Formula, Symmetry, Method, Result
BiTi₈Sb₂, C2/m, r2SCAN, average Bader volume of Ti 14.8 Å³; average Bader volume of Bi 30.0 Å³; average Bader volume of Sb 29.5 Å³
C₇H₁₁NO₅, P1̄, r²SCAN+rVV10, average Bader volume of C 8.7 Å³; average Bader volume of H 3.8 Å³; average Bader volume of O 17.9 Å³; average Bader volume of N 10.9 Å³
C₁₂H₁₄N₂O₄S, Pc, r²SCAN+rVV10, average Bader volume of C 8.9 Å³; average Bader volume of H 5.7 Å³; average Bader volume of O 16.3 Å³; average Bader volume of N 12.8 Å³; average Bader volume of S 30.2 Å³
Ga₂ZnTe₃S, P1, r²SCAN+rVV10, average Bader volume of Zn 16.1 Å³; average Bader volume of Ga 16.6 Å³; average Bader volume of Te 38.5 Å³; average Bader volume of S 29.2 Å³
CeTlNaCl₆, P3̄1c, r²SCAN+rVV10, average Bader volume of Na 9.1 Å³; average Bader volume of Tl 32.0 Å³; average Bader volume of Ce 17.7 Å³; average Bader volume of Cl 35.5 Å³
Ga₄PdCa, Cmcm, r2SCAN, average Bader volume of Ca 13.5 Å³; average Bader volume of Pd 20.8 Å³; average Bader volume of Ga 19.0 Å³
Ru₆Zr₅Sb, Immm, r2SCAN, average Bader volume of Zr 12.9 Å³; average Bader volume of Ru 20.4 Å³; average Bader volume of Sb 19.1 Å³
NbTiSi, P6̄2m, r2SCAN, average Bader volume of Ti 10.6 Å³; average Bader volume of Nb 16.8 Å³; average Bader volume of Si 20.1 Å³
In₂Au₄ScLa, R3̄m, r2SCAN, average Bader volume of La 21.2 Å³; average Bader volume of Sc 10.7 Å³; average Bader volume of Au 25.1 Å³; average Bader volume of In 19.5 Å³
CsRbHI3, Cmcm, r²SCAN+rVV10, average Bader volume of Cs 41.5 Å³; average Bader volume of Rb 31.0 Å³; average Bader volume of H 5.5 Å³; average Bader volume of I 60.6 Å³
MnPrO₃, Pnma, r²SCAN+U, average Bader volume of Pr 16.4 Å³; average Bader volume of Mn 7.7 Å³; average Bader volume of O 12.3 Å³
PuNa₂Cs₃Cl₉, P3̄m1, r²SCAN+U, average Bader volume of Cs 40.5 Å³; average Bader volume of Na 9.1 Å³; average Bader volume of Pu 17.8 Å³; average Bader volume of Cl 35.7 Å³
Fe5Co, P4/mmm, r2SCAN, average Bader volume of Fe 11.5 Å³; average Bader volume of Co 11.9 Å³
Zr3NiRh2, Cmmm, r2SCAN, average Bader volume of Zr 13.9 Å³; average Bader volume of Ni 17.9 Å³; average Bader volume of Rh 21.9 Å³
PtPdNi₂, Cmmm, r2SCAN, average Bader volume of Ni 10.4 Å³; average Bader volume of Pd 14.7 Å³; average Bader volume of Pt 16.8 Å³
Ca4Bi2S, I41/acd, r²SCAN+rVV10, average Bader volume of Ca 15.9 Å³; average Bader volume of Bi 63.9 Å³; average Bader volume of S 29.3 Å³
MgRhGa, P-62m, r2SCAN, average Bader volume of Mg 6.0 Å³; average Bader volume of Rh 26.6 Å³; average Bader volume of Ga 15.9 Å³
NaLiN₂O₆, C2/c, r2SCAN, average Bader volume of Na 8.3 Å³; average Bader volume of Li 3.6 Å³; average Bader volume of N 5.7 Å³; average Bader volume of O 14.8 Å³
Ra3TiO5, I4/mcm, r2SCAN, average Bader volume of Ra 27.1 Å³; average Bader volume of Ti 8.1 Å³; average Bader volume of O 16.5 Å³
MnNa₄SbO₆, P1, r²SCAN+U, average Bader volume of Na 7.8 Å³; average Bader volume of Mn 8.4 Å³; average Bader volume of Sb 9.3 Å³; average Bader volume of O 14.8 Å³
apatite-type NaSr₃YP₃O₁₂F, P3̄, r2SCAN, average Bader volume of Na 8.9 Å³; average Bader volume of Sr 16.7 Å³; average Bader volume of Y 12.1 Å³; average Bader volume of P 2.8 Å³; average Bader volume of O 15.3 Å³; average Bader volume of F 17.1 Å³
Fe₃La₂Si₅, Ibam, r2SCAN, average Bader volume of La 19.8 Å³; average Bader volume of Fe 13.8 Å³; average Bader volume of Si 17.2 Å³
Ga₃Rh, Cmcm, r2SCAN, average Bader volume of Rh 18.2 Å³; average Bader volume of Ga 14.7 Å³
La₉KSi₆O₂₆, P3, r2SCAN, average Bader volume of K 16.8 Å³; average Bader volume of La 18.4 Å³; average Bader volume of Si 2.8 Å³; average Bader volume of O 15.2 Å³
KThCl5, C2/c, r²SCAN+rVV10, average Bader volume of K 22.2 Å³; average Bader volume of Th 20.3 Å³; average Bader volume of Cl 35.8 Å³
CuHfSi, I4/mmm, r2SCAN, average Bader volume of Hf 14.4 Å³; average Bader volume of Cu 12.6 Å³; average Bader volume of Si 18.3 Å³
Au₃Cs₂Sb₄, Fmmm, r²SCAN+rVV10, average Bader volume of Cs 38.5 Å³; average Bader volume of Au 29.1 Å³; average Bader volume of Sb 35.4 Å³
Ba2Cu4SnSb3, P-4m2, r2SCAN, average Bader volume of Ba 25.9 Å³; average Bader volume of Cu 16.9 Å³; average Bader volume of Sn 26.4 Å³; average Bader volume of Sb 29.9 Å³
Ga₃Zn₆La₂, P6̄2m, r2SCAN, average Bader volume of La 23.1 Å³; average Bader volume of Zn 17.7 Å³; average Bader volume of Ga 20.8 Å³
ZnRuGe₄, I4/mcm, r2SCAN, average Bader volume of Ru 16.6 Å³; average Bader volume of Zn 12.3 Å³; average Bader volume of Ge 17.1 Å³
PuY₂K₃S₆, C2/m, r²SCAN+rVV10, average Bader volume of K 20.7 Å³; average Bader volume of Y 14.6 Å³; average Bader volume of Pu 20.6 Å³; average Bader volume of S 33.2 Å³
BaTeO₄, P2₁/c, r2SCAN, average Bader volume of Ba 26.1 Å³; average Bader volume of Te 9.0 Å³; average Bader volume of O 16.6 Å³